First-principles data

When GaAs (F-43m) with C on 6.25% of the Ga sites (1.4×10²¹ cm⁻³) (periodic array of neutral dopants, at the undoped r2SCAN lattice, no spin-orbit coupling) is calculated with TASK on r2SCAN geometries (remark: not checked against measurements; its carriers are neither clearly free nor bound), the theoretical mean energy of the minority-spin impurity band in the gap (above the valence band edge) is 1.36 eV, the theoretical bottom of the minority-spin impurity band in the gap (above the valence band edge) is 0.63 eV, the theoretical top of the minority-spin impurity band in the gap (above the valence band edge) is 1.55 eV, the filling of the minority-spin impurity band in the gap is 36 %, the share on C of the minority-spin impurity band in the gap is 19 % and the share on C's neighbors of the minority-spin impurity band in the gap is 34 %.

When F-43m SiGe containing 3.7×10²⁰ cm⁻³ of N_Ge defects (1.56% of Ge sites) (ordered alloy, neutral dopants in a periodic supercell, undoped r2SCAN lattice parameters, 3m site symmetry, without SOC) is calculated with TASK on r2SCAN geometries (remark: not checked against measurements), the theoretical mean energy of the minority-spin impurity band in the gap (above the valence band edge) is 0.98 eV, the theoretical bottom of the minority-spin impurity band in the gap (above the valence band edge) is 0.62 eV, the theoretical top of the minority-spin impurity band in the gap (above the valence band edge) is 1.11 eV, the filling of the minority-spin impurity band in the gap is 0.0 %, the share on N of the minority-spin impurity band in the gap is 9 % and the share on N's neighbors of the minority-spin impurity band in the gap is 30 %.